| compound | system | theory | remark | BE(Hf 4f7/2) relative to E_vac of the surface prior to adsorption (single-line experimental calibration) [eV] |
|---|---|---|---|---|
| bare (1̄11) surface of monoclinic HfO₂ | surface Hf atom (bonded to 6 O, and to Cl of the adsorbate; 1.4 Å below the adsorbate-free surface's top heavy atom) beside intact adsorbed Cl2, adsorbate coverage of 0.76 per nm² | PBEsol ΔSCF on r²SCAN+rVV10 geometries | its lab check passed, but had no case like this; its calibration, in a metal, may not carry over; at best metastable, as a reacted form is lower; less sure for a transition metal in a compound | 21.28 |